{"compound": "orthorhombic B5N4P", "space_group": "Imm2", "system": "neutral interstitial Li atom, 70 atoms/cell", "method": "DFT-PBEsol", "remark": "doubtful: the cell isn't fully relaxed", "electronic DOS in a window of about ±0.4 eV centered on the Fermi energy [states/eV per atom]": 0.038}
{"compound": "ZrGa2-type TiAl2", "system": "Cd-for-Al substitution (site 1 of 3), substitution level 1/24", "method": "DFT-PBEsol", "electronic DOS in a window of about ±0.4 eV centered on the Fermi energy [states/eV per atom]": 0.504}